Simulation summary

According to GGA-PBEsol, C15 Laves phase Pd2Ba (r2SCAN structure) has a mean Fermi velocity of 4.44 ×10⁵ m/s. At the r2SCAN+rVV10 level, a wurtzite-phase ZnO(0001) layer between two rhodium (111) contacts held at the same potential (8 cation planes thick, fcc Rh strained to fit the film, abrupt single-domain model, at the interface that the polarization points toward) (remark: not checked against measurements) shows an areal density of contacts from the film's Zn to the electrode's Rh of 25.9 per nm², a shortest length of contacts from the film's Zn to the electrode's Rh of 2.54 Å and a mean length of contacts from the film's Zn to the electrode's Rh of 2.71 Å. At the transition-state theory on HSE06-D3(BJ)//r2SCAN+rVV10 level, tetrakis(dimethylamido)hafnium adsorbed on a full inhibitor layer of aniline (bound by aniline + OH* → C6H6N* + H2O; 3.6 per nm²), less one molecule per cell, on wurtzite-type CoO(0001) surface with a bridging OH coverage of 5.7 nm⁻² (model of the native oxide of Co) (1.40 nm² cell, gas at 10 Pa) (remark: not checked against measurements; with estimated vibrations) shows a log10 of the equilibrium fractional coverage by the intact molecule, ignoring reactions (250 °C) of -5.5. According to r²SCAN, the Ta-terminated rock-salt TaN(111) / fcc Cu(111) junction (listed from the bottom up, matched at 9:13 surface cells, strained by up to 1.2%, each crystal's close-packed rows turned from the last one's by 14°) (remark: an idealized interface) has an interlayer spacing (between the lower TaN and the upper Cu) of 2.20 Å, a shortest N-Cu distance (between the lower TaN and the upper Cu) of 3.50 Å and a shortest Ta-Cu distance (between the lower TaN and the upper Cu) of 2.48 Å. According to r²SCAN, the Σ17 (223)[1-10] symmetric tilt grain boundary in L12 Al3Sc (remark: not checked against measurements) has a work of separation of 2.13 J/m². At the ωB97M-V/SMD//B3LYP-D4 level, the second transition state in the aqueous cleavage of the Si-H bond of Si-H at a corner of a ten-atom cage cut from silicon and capped with H, as on a (111) face (a cluster model of silicon) by F⁻ (3 further explicit waters, etchant at 1 mol/L, associative path; at this point: Si-H breaks) shows a Si-H Wiberg bond order (bond to the leaving group) of 0.08, an intrinsic atomic orbital charge on the central Si of 0.57 e and an intrinsic atomic orbital charge on the leaving H of -0.46 e. At the HSE06 level, the O-site N dopant in amorphous InGaZnO (In/Ga/Zn = 3/1/2) (at an O site originally bonded to In at 2.10 Å, In at 2.18 Å, In at 2.21 Å, In at 2.27 Å) (remark: a learned potential made the glass; not checked against measurements, and a related check on crystals missed; one site in one model; includes a lasting rearrangement of the glass) shows a transition level above valence band (+1/-1) of 1.57 eV. At the r2SCAN ΔSCF on r2SCAN+rVV10 geometries level, a C atom (bonded to 2 H, C and S) of intact adsorbed HexSH on a-HfO2 functionalized with OH at 6.7 groups/nm² (coverage 0.84 per nm²) (remark: its lab check passed, but had no case like this; one small patch, and a learned potential made the glass) shows a core-level C 1s binding energy (from the vacuum level of the adsorbate-free surface, calibrated to one measured line) of 290.12 eV. At the TASK level, half-Heusler PtMgSb (remark: not checked against measurements) shows a Fermi surface area summed over both spins of 26.4 Å⁻², a mean Fermi velocity of 9.80 ×10⁵ m/s and a density of states at the Fermi level of 0.378 states/(eV atom). At the PBE0-D3(BJ)//ωB97X-D3(BJ) level, the gas-phase dissociative ionization e⁻ + EtCOMe → CH3CHC(O)CH3 + H⁺ + 2 e⁻ (parent molecule: 2-butanone) shows a thermochemical threshold energy at 0 K of 17.29 eV. At the r²SCAN level, F on O's site next to interstitial H in alpha-Al2O3 in R-3c (charge -2, C1 symmetry, atom: the defect's F, with 2 Al as neighbours) shows a bond angle Al-F-Al of 119 degrees. According to RPBE on r2SCAN geometries, substitutional Sc on the Rh site at the (111) intrinsic stacking fault in cubic Rh in Fm-3m (remark: not checked against measurements) has a segregation energy (on the site nearest the fault plane, negative if bound) of -0.186 eV. At the r2SCAN+rVV10 level, the reaction Si-Si + H2 → Si-H + H-Si of one molecule with one Si-Si bond in amorphous hydrogenated silicon with 10 at.% hydrogen content (simulated as H12Si108) (at one 2.44 Å bond picked as typical, with the attacked Si bonded to 4 Si, and the leaving Si to 4 Si at angles of 99°, 107° and 132° to the bond) (remark: this method missed its lab check on reaction energies; a learned potential made the glass; some cells of the glass have a lower form) shows a free energy of reaction (each gas at 1 bar, 25 °C) of 1.16 eV, a free energy of reaction (each gas at 1 bar, 400 °C) of 1.63 eV and a free energy of reaction (each gas at 1 bar, 900 °C) of 2.25 eV. At the RPBE//r2SCAN+rVV10 level, an inhibitor layer of acetic acid (bound by AcOH → C2H3O* + O* + ½ H2) on Mo(110) (clean surface) (1.54 nm² cell) (remark: r2SCAN+rVV10 missed its lab check on layers' densities and losses; the first product reacted further) shows a reaction energy per added molecule (from 3.9 to 4.6 per nm²) of -0.16 eV. According to RPBE, a single Ti adatom on Ti(0001) (remark: the same calculation in r2SCAN+rVV10 missed its lab check on barriers) has a hopping diffusion barrier in the easiest direction of 0.081 eV. At the PBEsol ΔSCF on r2SCAN+rVV10 geometries level, a C atom (bonded to 3 H and N) of gaseous methylhydrazine (MeNHNH2) (isolated molecule) shows a core-level C 1s binding energy (from the vacuum level, calibrated to one measured line) of 291.59 eV and a core-level C 1s binding-energy shift (relative to C bonded to 4 H in gaseous CH4) of 0.75 eV. At the CCSD(T)//PBE0-D3(BJ) level, the gas-phase reaction RhCl(PF3)2 → RhCl(PF3) + PF3 (remark: not checked against measurements; spin-orbit coupling is treated only roughly; a ground state's spin is unsure) shows a bond dissociation enthalpy at 298 K of 214.4 kJ/mol. According to HSE06 (relaxed in HSE06), a-In-Zn-O (In:Zn = 2:1) containing an O_i defect (at a site where it rests at charge 0 as a peroxide ion, with O bonded to In at 2.18 Å, In at 2.28 Å, In at 2.38 Å, In at 2.59 Å, and O bonded to In at 2.23 Å, In at 2.33 Å, In at 2.49 Å) (remark: a learned potential made the glass; not checked against measurements, and a related check on crystals missed; one site in one model; a lower form of another sort isn't counted) has a transition level below conduction band (0/-1) of 0.29 eV, a transition level below conduction band (-1/-2) of 1.10 eV, a transition level above valence band (0/-1) of 1.70 eV and a transition level above valence band (-1/-2) of 0.90 eV. At the r2SCAN+rVV10//rev-vdW-DF2 level, the SiH3N(CH3)2 adsorbate on the NiSi(111) slab with mixed Ni–Si termination and a pre-existing adlayer of 1.7 CH2CHCH2 units per nm² (1.16 nm² cell) (remark: the same calculation in rev-vdW-DF2 missed its lab check on clean surfaces; an adsorbed state may be short-lived) shows an adsorption energy (negative if bound) of -1.08 eV. At the binary-encounter-Bethe (BEB) theory on Hartree-Fock orbitals with an ωB97M-V threshold level, gaseous ScMe2 (name: dimethylscandium) (remark: not checked against measurements; Hartree-Fock's electronic state may differ from DFT's) shows a total electron-impact ionization cross section at 8 eV of 0.518 Å², a total electron-impact ionization cross section at 10 eV of 1.02 Å², a total electron-impact ionization cross section at 12 eV of 1.84 Å², a total electron-impact ionization cross section at 15 eV of 3.19 Å², a total electron-impact ionization cross section at 20 eV of 5.74 Å² and a total electron-impact ionization cross section at 30 eV of 8.74 Å². According to RPBE//r2SCAN+rVV10, the removal of one surface atom as H2O(g) on HF-exposed hydroxylated wurtzite ZnO(0001) surface (initially 5.6 bridging OH per nm², 5.5 HF per nm² adsorbed) (1.08 nm² cell) (remark: not checked against measurements; a rebuilt layer, which a real surface needn't reach; an upper bound; the polar slab has an unscreened field) has a removal energy (at the easiest site found, with any ligands taken from the surface) of 0.90 eV. At the r2SCAN-D4//ωB97X-D3(BJ) level, the gas-phase dissociative ionization e⁻ + Sr(C5Me5)2 → Sr(C5Me5) + C5Me5⁺ + 2 e⁻ (remark: not checked against measurements) shows a thermochemical threshold energy at 0 K of 9.74 eV. According to ωB97M-V without VV10//ωB97X-D3(BJ), gaseous Ru(C6H6) (name: (benzene)ruthenium) has a dipole moment of 0.61 D. At the optB88-vdW//rev-vdW-DF2 level, the bond scission of adsorbed CH3N(CH3)CH2CN(CH3)CH3 that gives CH3N(CH2)CH2CN(CH3)CH3* and H* on cobalt (0001) (remark: the same calculation in rev-vdW-DF2 missed its lab check) shows an activation barrier from the adsorbed reactant of 0.85 eV. At the LDA level, nitrogen-doped TiO2 anatase with interstitial hydrogen (1 N in place of O and 1 H_int in 8 formula units) (lowest arrangement found, stress-free, space group Cm, the ideal anatase cell's axes a ≤ b, single domain at 0 K and fixed strain) (remark: the same calculation in r2SCAN+rVV10 missed its lab check) shows a mean static permittivity of 43.2, a static permittivity along a of 48.9, a static permittivity along b of 53.5 and a static permittivity along c of 27.2. At the HSE06 on r2SCAN geometries level, an O atom (bonded to 3 In; 3.00 Å from the defect) (the higher in coupling of 2 such) at an O vacancy (charge 0; the missing O was bonded to 3 In and 1 Zn; nearest metals Zn at 1.6 Å, In at 2.0 Å, In at 2.2 Å, In at 2.4 Å and In at 3.6 Å) in amorphous In-Ga-Zn oxide (In:Ga:Zn = 5:1:3) (remark: such values missed their lab check; a learned potential made the glass; it may ionize in a larger cell) shows a quadrupole coupling C_Q of ¹⁷O of 4.89 MHz. According to GGA-PBEsol, C substituting for Si at the Σ5 (210)[001] symmetric tilt grain boundary in fluorite NiSi2 (one solute atom per 1.30 nm²) (remark: not checked against measurements; the cut leaves faces that lie above the crystal's plain ones) has a Rice-Wang change in the work of separation per solute atom (negative if embrittling) (solute left where the cleavage finds it) of 1.02 eV. According to HSE06 on r2SCAN geometries, an O atom (bonded to 1 In, 1 Ga and 1 Zn at 1.82 to 2.07 Å) (the higher in coupling of 2 such) in amorphous InGaZnO4 of low density (4.75 g/cm³) (defect-free, quenched sample 6) (remark: such values missed their lab check; a learned potential made the glass) has a quadrupole coupling C_Q of ¹⁷O of 5.66 MHz. According to r2SCAN-D4//ωB97X-D3(BJ), the gas-phase ion-pair formation e⁻ + SiH2(NEt2)2 → SiH2(NEt2)⁻ + NEt2⁺ (rearranged) + e⁻ (remark: not checked against measurements) has a thermochemical threshold energy at 0 K of 7.85 eV. At the G₀W₀@r2SCAN + r2SCAN relaxation energies level, Co at an interstitial site (Co_{i}) in monoclinic ZrO2 in P21/c (remark: a lower state may be missing; less sure for a partly filled d or f shell; the host's gap may be too narrow; not converged with the cell's size; not checked against measurements) shows a transition level above valence band (0/-1) of 4.44 eV. According to r2SCAN+rVV10, layered hexagonal (held flat) GaN with Sc on 50% of the cation sites, with the dopants confined to every second basal plane (stress-free, Ga24Sc24N48 cell) (remark: not checked against measurements) has an energy relative to the wurtzite phase of 100.8 meV per formula unit. According to HSE06, an O vacancy with added N near the interface of amorphous Al2O3 on amorphous InGa3Zn2O8 (0.8 Å into the amorphous InGa3Zn2O8 from interface 2) (remark: one site in one model; a lower electronic state wasn't relaxed; includes a wider rearrangement of the stack; this method missed its lab check) has a transition level above valence band of amorphous InGa3Zn2O8 (+4/+3) of 1.21 eV and a transition level above valence band of amorphous InGa3Zn2O8 (+3/+1) of 1.46 eV.